Computed values

Task: estimate the DFT-PBEsol result for a single Al adatom on Al(111) under 3% biaxial tensile strain (remark: not checked against measurements).
Answer: activation energy for adatom hopping along the easiest direction 0.049 eV

Q: What does DFT-PBEsol give for a single Cu adatom on a pseudomorphic Cu bilayer on the Pt(111) surface (remark: not checked against measurements; a lower route may have been missed; it's partly embedded in the top layer; the added element's arrangement is assumed)?
A: The activation energy for adatom hopping along the easiest direction is 0.180 eV.

Task: estimate the r²SCAN+rVV10 result for a W adatom on V(110) (remark: this method missed its lab check on barriers; the slab's magnetism may be an artefact).
Answer: activation energy for adatom hopping along the easiest direction 0.399 eV

Q: What does DFT-PBEsol give for a single Sn adatom on clean Si(100)-p(2×2) with buckled dimers (remark: the same calculation in r2SCAN+rVV10 missed its lab check on barriers; assumes that the spin changes freely along the path)?
A: The activation energy for adatom hopping along the easiest direction is 0.504 eV.